Calculated properties

## Ba₂IrO₄ [No. 139], Rb substituting for Ba (Rb_Ba), 1 in every 10 substituted
r2SCAN+D3(BJ) results
substitution energy: 3.13 eV

## Au₅CuMg₄ [No. 123], Li substituting for Mg (Li_Mg) (8-fold site), 1 in every 16 substituted
DFT-r2SCAN results
substitution energy: 0.09 eV

## AlTi [No. 156], Nb substituting for Ti (Nb_Ti) (site 1 of 5), 1 in every 20 substituted
rev-vdW-DF2 results
remark: doubtful: it includes the strain energy of another functional's geometry
substitution energy: 0.30 eV

## beta-HfS₃Sr, K substituting for Sr (K_Sr), 1 in every 8 substituted
SCAN+rVV10 results
remark: doubtful: it includes the strain energy of another functional's geometry
substitution energy: 3.70 eV

## L12-ordered Au₃Cu, Co substituting for Au (Co_Au), 1 in every 24 substituted
DFT-HSE06 results
substitution energy: -0.12 eV

## δ-Al₃Pd₂, Hf substituting for Al (Hf_Al) (6-fold site), 1 in every 27 substituted
DFT-HSE06 results
remark: doubtful: it includes the strain energy of another functional's geometry
substitution energy: 1.07 eV

## alpha-HgS, Ge substituting for S (Ge_S), 1 in every 12 substituted
HSE06+D3(BJ) results
substitution energy: 2.46 eV

## AsCuGa₂Se₂ [No. 119], Br substituting for Se (Br_Se), 1 in every 10 substituted
r2SCAN+D4 results
substitution energy: 1.12 eV

## Ag₃Sr₂Zn [No. 69], Ga substituting for Zn (Ga_Zn), 1 in every 6 substituted
DFT-PBEsol results
substitution energy: -0.24 eV

## Ba₃Hf₂O₉Zr [No. 164], N substituting for O (N_O) (next to 1 Hf and 1 Zr), 1 in every 18 substituted
r2SCAN+D3(BJ)-ATM results
substitution energy: 5.56 eV

## Ba4PdCuZn2 [P-6m2], Li substituting for Zn (next to 3 Pd), 1 in 8
r2SCAN+rVV10 results
substitution energy: 0.49 eV

## Hf₃O₈Ti [No. 6], Zr substituting for Hf (Zr_Hf) (site 3 of 3), 1 in every 12 substituted
DFT-r2SCAN results
remark: doubtful: two programs disagree under PBEsol
substitution energy: 0.09 eV